Calculated properties

Task: estimate the Meep, on r²SCAN result for barium copper phosphide (BaCu₈P₄) in No. 87 (gap: HSE06).
Answer: two-pitch best-focus delta of the mask 5.9 nm and image contrast of the mask's dense lines 97.1 %

Task: estimate the an index that was given by hand result for the Fe-Co compound Fe₅Co₂ in No. 166 (gap: HSE06) (remark: with an index that was given by hand).
Answer: two-pitch best-focus delta of the mask 13.1 nm, layer thickness d (OD = 3, λ = 193 nm) 71 nm, image contrast of the mask's dense lines 94.6 %, optical constant n of the film at a wavelength of 193 nm 1.04 and imaginary refractive index k of the film at 193 nm 1.58

Q: What does Meep, on r²SCAN give for the Hf-Bi compound HfBi in No. 63 (gap: HSE06)?
A: The two-pitch best-focus delta of the mask is 9.9 nm and the image contrast of the mask's dense lines is 91.6 %.

Q: What does Meep, on r²SCAN give for vanadium carbide (V₅C₂) in No. 15 (gap: HSE06)?
A: The two-pitch best-focus delta of the mask is 7.1 nm and the image contrast of the mask's dense lines is 92.9 %.

Task: estimate the Meep, on r²SCAN result for FeNiAs4 in P2/m (gap: HSE06).
Answer: two-pitch best-focus delta of the mask 11.7 nm and image contrast of the mask's dense lines 92.0 %

Task: estimate the Meep, on r²SCAN result for Mg2Rh3Al in Cmmm (gap: HSE06).
Answer: two-pitch best-focus delta of the mask 7.6 nm and image contrast of the mask's dense lines 96.4 %

Task: estimate the Meep, on r²SCAN result for hafnium gallium nitride (Hf₄GaN₂) in No. 63 (gap: HSE06).
Answer: two-pitch best-focus delta of the mask 5.5 nm and image contrast of the mask's dense lines 97.5 %

Task: estimate the Meep, on r²SCAN result for the Mg-Ti-In compound MgTiIn₂ in No. 123 (gap: HSE06).
Answer: two-pitch best-focus delta of the mask 16.7 nm and image contrast of the mask's dense lines 91.8 %